Compound & Symmetry & Functional & Result \\
\hline
strontium yttrium selenide (Sr5YSe6) & C2/m, monoclinic & r²SCAN+rVV10 & maximum ρλ over the transport axes 47.9 ×10⁻¹⁶ Ω m² \\
strontium zinc silicide (Sr2ZnSi) & Amm2, orthorhombic & DFT (r2SCAN) & shear elastic modulus 24.2 GPa; E-modulus 59.1 GPa; Poisson's ratio ν 0.22; crystallographic density D_x 3.75 g/cm^3; bulk modulus B 34.5 GPa; universal anisotropic index 0.47 \\